When BeCd3Te4 (P-43m, cubic) is calculated with an optimally tuned hybrid with spin-orbit coupling, the computed electronic band gap is 2.36 eV. When AgCuZnSnTe4 (I-4) is calculated with HSE06 hybrid DFT, the computed electronic band gap is 0.92 eV. We ran r2SCAN meta-GGA on the (310) surface of CeNiPb (F-43m) (no spin) and found that its γ_surf is 1.23 J/m^2. When a phosphorus interstitial defect in Ti5Si (R32, rhombohedral) is calculated with r2SCAN meta-GGA, the P–host binding energy for a single guest atom is 0.24 eV, the relaxation volume of one P interstitial is 16.4 Å3 and the change in the cell's net magnetic moment due to a single phosphorus interstitial is 1.55 μ_B. When MnCo2Ge (Fm-3m, cubic) is calculated with r2SCAN meta-GGA, the minimum site-exchange energy of two unlike atoms is 1.04 eV. We ran r2SCAN0 on InSc15Mg8O32 (R-3m, rhombohedral) and found that its density is 3.74 g/cm³ and its E_hull (compound itself excluded from the hull) is 53 meV atom⁻¹. We ran r2SCAN meta-GGA on the (10-12) surface of α-MnAs (P63/mmc) and found that its E_vac − EF is 4.43 eV. When Co2B (dicobalt boride) (I4/mcm, tetragonal) (double counting: fixed, kelvin: 600) is calculated with r2SCAN+DMFT at 600 K with a fixed double counting, paramagnetic, the DMFT-calculated electronic gap of the paramagnet is 0.0 eV. Measurements on Co2B (I4/mcm) find a band gap of 0 eV (a metal, no gap). We ran r2SCAN+U on MoGaO4 (I41md, tetragonal) and found that its modulus of rigidity (G) is 105 GPa and its elastic modulus is 271 GPa. When Lu2Ni3Si (P63/mmc) is calculated with r2SCAN meta-GGA, the magnetic moment per atom is 0.00 μB/atom. When In6Ir (P4/mmm, tetragonal) is calculated with r2SCAN meta-GGA, the E_f is -0.08 eV atom⁻¹. We ran r2SCAN meta-GGA on AgRb2AsS4 (P-1, triclinic) and found that its density is 3.50 g/cm³, its E_hull (compound itself excluded from the hull) is -3 meV atom⁻¹ and its cohesive energy is 3.15 eV atom⁻¹. We ran r2SCAN meta-GGA on the (3-1-21) facet of Ga4RhNi3 (R3, rhombohedral) (ISPIN = 1) and found that its γ_surf is 1.55 J/m^2. When the (201) surface of LaPt2Al2 (P4/nmm) is calculated with DFT (PBEsol), the γ_surf is 1.37 J/m^2. When the (0001) facet of CuPtBa2 (P63/mmc, hexagonal) is calculated with r2SCAN+rVV10, the γ_surf is 0.26 J/m^2. When olivine magnesium orthosilicate is calculated with r2SCAN meta-GGA, the computed electronic band gap is 5.69 eV. In experiments on it, the band gap is 8.4 eV (forsterite, single crystal).